DFT (PBEsol) gives polar orthorhombic (Pca21) HfO2 with Pb on 3.12% of the cation sites and compensating vacancies on 1.56% of the O sites (stress-free, one quasi-random Hf31PbO63 cell, single domain, axis 1 the long one and 3 along the polarization as counted from fluorite) (remark: not checked against measurements) a piezoelectric strain coefficient d33 of -1.8 pm/V, a piezoelectric strain coefficient d31 of -2.7 pm/V, a piezoelectric strain coefficient d32 of -2.5 pm/V, a piezoelectric strain coefficient d15 of -2.6 pm/V, a piezoelectric strain coefficient d24 of 7.4 pm/V and a thin-film piezoelectric coefficient d33,f along c, substrate-clamped of -3.47 pm/V. r2SCAN ΔSCF on r2SCAN+rVV10 geometries predicts that a C atom (in C2H6N; bonded to 3 H and N; C-N 1.44 Å) of the adsorbed product of the step Hf(NMe2)4 → Hf(NMe2)3* + NMe2* on pristine AlN (10-10) facet (surface coverage 1.08 nm⁻²) (remark: its lab check passed, but had no case like this; the product may have lower forms) has an EB(C 1s) (adsorbate-free surface E_vac = 0, calibrated to one experimental line) of 290.45 eV. transition-state theory on ωB97M-V//r2SCAN+rVV10 predicts that the reaction [C6H6N]* + Mo(MeCp)(CO)2(NO) → [C6H6N]Mo(MeCp)(CO)(NO)* + CO (Mo(MeCp)(CO)2(NO) = dicarbonyl(methylcyclopentadienyl)(nitrosyl)molybdenum) at a full inhibitor layer of aniline (bound by aniline + OH* → C6H6N* + H2O; 4.5 per nm²), less one molecule per cell, on amorphous Al2O3 with 7.2 OH per 100 Å² of surface (in-plane cell area 1.11 nm², pressure of the gas 10 Pa) (remark: not checked against measurements; an unconfirmed saddle; one patch of a glass that a learned potential made; the slab has a lower form; with estimated vibrations) has a log₁₀ of the net reaction rate per surface site (s⁻¹) at 150 °C, side reactions ignored of -16.4, a log₁₀ of the net reaction rate per surface site (s⁻¹) at 250 °C, side reactions ignored of -13.8 and a log₁₀ of the net reaction rate per surface site (s⁻¹) at 350 °C, side reactions ignored of -12.0. DFT (r2SCAN) predicts that tetragonal (P42/nmc) HfO2 with Tm on 12.5% of the cation sites and compensating vacancies on 3.12% of the O sites (stress-free, one quasi-random Hf28Tm4O62 cell) (remark: not checked against measurements; the tetragonal cell is distorted, and is tetragonal only on average; the cell is held, and may deform if free; nearer to cubic than to tetragonal) has an ε∞ (mean) of 4.62. transition-state theory on rev-vdW-DF2//r2SCAN+rVV10 gives trimethylaluminium adsorbed on a full inhibitor layer of bis(dimethylamino)dimethylsilane (bound by SiMe2(NMe2)2 → SiC6H17N2* + ½ H2; 1.9 per nm²) on clean Ru(0001) (in-plane cell area 1.57 nm², pressure of the gas 10 Pa) (remark: not checked against measurements; with estimated vibrations) a log10 θ_mol,eq (fractional, non-reactive) at 250 °C of -4.9. optB88-vdW//rev-vdW-DF2 predicts that scission of surface-bound AlH2(CH3) into surface-bound AlH2 and CH3 on the Al/Co termination of CoAl(110) (remark: this method puts whole depositions too far uphill) has a ΔrE for separately adsorbed species of 0.63 eV. r2SCAN ΔSCF predicts that an O atom (neighbours Ga at 1.82 Å (which has 4 O), In at 2.12 Å (5 O), In at 2.20 Å (6 O); 3.98 Å from the defect) at interstitial H (charge -1; as H on metal; nearest metals In at 1.8 Å, In at 2.0 Å, In at 2.8 Å, In at 3.0 Å and In at 3.4 Å) in a-InGaZnO (In:Ga:Zn = 3:1:2) (remark: not checked against measurements; a learned potential made the glass; usually not the lowest form at this charge; includes a lasting rearrangement of the glass; without the cell's charged background, about 0.2 eV higher per unit of positive charge) has a core-electron binding energy shift ΔCEBE of O 1s from the O mean in the defect-free film of 0.04 eV. DFT (LDA) predicts that perovskite BaTiO3 ((001) film at +1% biaxial strain, space group Amm2, pseudocubic axes a ≤ b, single domain at 0 K and fixed strain) (remark: the same calculation in r2SCAN+rVV10 missed its lab check; functionals disagree over twofold along one direction; the cell is polar, so this may be a frozen ferroelectric's response) has a lowest principal static k-value of 34.7, an intermediate principal value of the static permittivity tensor of 58.1 and a largest principal static dielectric constant of 311. DFT (r2SCAN) predicts that an O atom (bonded to 1 Ga and 2 Zn; 3.91 Å from the defect) at an O vacancy (charge +2; the missing O was bonded to 2 In and 1 Zn; nearest metals Zn at 2.4 Å, Zn at 2.8 Å, In at 2.9 Å, Ga at 3.9 Å and Zn at 4.0 Å) in amorphous InGaZnO4 with a low mass density of 4.75 g cm⁻³ (remark: not checked against measurements; a learned potential made the glass; includes a lasting rearrangement of the glass; without the cell's charged background, about 0.2 eV higher per unit of positive charge; with the core hole its sign may differ) has an initial-state O 1s core-level binding energy shift relative to the O average in the defect-free film of 0.04 eV and a defect-induced initial-state shift in the O 1s binding energy of the same atom of 0.36 eV. DFT (r2SCAN) gives the Si_{Ga}–O_{i} pair in monoclinic gallium oxide (charge -1, on the Ga site with 4 O at 1.84 to 1.87 Å, atom: Si with 5 O at 1.70 to 1.78 Å, part of the defect) a ground-state Bader charge of Si of 3.22 e. DFT (r2SCAN) predicts that the O_{i} defect in zinc oxide (ZnO) (charge 0, C1 but nearly Cs symmetry, local vibrational mode: the 3rd highest of 4, an asymmetric Zn-O-Zn stretch) (remark: may lie within the host's longitudinal optical band) has a KE(defect O)/KE(mode) of 0.70, a higher of the kinetic energy distribution (KED) fractions for the 2 zinc atoms 1.94 Å from the defect's oxygen of 0.03, a squared amplitude of the normalised mass-weighted eigenvector on a Zn atom 1.94 Å from the defect O, smaller of 2 such values of 0.03 and an angle between the c axis and the displacement of the defect O atom of 89 degrees. DFT (r2SCAN) gives an O atom (bonded to 4 Zn; 2.79 Å from the defect) at an O vacancy holding two H (charge 0; as two H on metals; the missing O was bonded to 2 Ga and 1 Zn; nearest metals Ga at 1.7 Å, Zn at 1.9 Å, Ga at 2.9 Å, Zn at 3.4 Å and Zn at 3.6 Å) in amorphous Ga-Zn oxide (Ga:Zn = 1:5) (remark: not checked against measurements; a learned potential made the glass; includes a lasting rearrangement of the glass; with the core hole its sign may differ) an initial-state O 1s core-level binding energy shift relative to the O average in the defect-free film of 0.16 eV and a defect-induced initial-state shift in the O 1s binding energy of the same atom of 0.06 eV. PBEsol ΔSCF on r2SCAN+rVV10 geometries predicts that a Mg atom (bonded to 4 C, and to 2 Si of the surface) of intact adsorbed MgCp2 on bare Si(100), with buckled dimers (p(2×2)) (coverage 0.85 per nm²) (remark: its lab check passed, but had no case like this; partly dissociated, with a bond stretched by over 18%; its calibration, in a metal, may not carry over) has an EB(Mg 2p3/2) (adsorbate-free surface E_vac = 0, calibrated to one experimental line) of 55.81 eV. r2SCAN+rVV10 predicts that a parallel bilayer of PtSe2 in AbC AbC stacking (sites lettered from the bottom, anions in capitals) (remark: not checked against measurements) has a calculated bandgap energy of 0.71 eV. PBEsol on r2SCAN geometries gives the Ru_{P} defect in molybdenum phosphide (MoP) in P-6m2 (rich conditions defined by equilibrium with the elemental solids or by vacancy formation energies falling to zero, other intermetallic or compound phases disregarded) (remark: not checked against measurements) a solution energy of Ru under Mo-rich conditions, relative to bulk Ru of 3.22 eV and a solution energy of Ru under P-rich conditions, relative to bulk Ru of 4.74 eV. rev-vdW-DF2 gives an atomic fluorine overlayer on the Si/Ti-terminated (131) surface of C54-phase TiSi2 (a < b < c setting) (surface cell area 1.11 nm²) (remark: not checked against measurements) an average formation energy per adsorbate at a coverage of 12.7 nm⁻², relative to gas-phase F2 of -3.86 eV.